Simulation summary

Within r2SCAN, Co substituting for Si at the Σ5 (210)[001] symmetric tilt grain boundary in fluorite NiSi₂ (solute swapped for a Si atom 1.3 Å from the plane of the boundary, one per 1.30 nm² of boundary area) (remark: not checked against measurements) is found to have a segregation energy from substitutional solution in the NiSi₂ bulk (negative when the solute is bound) of -0.25 eV.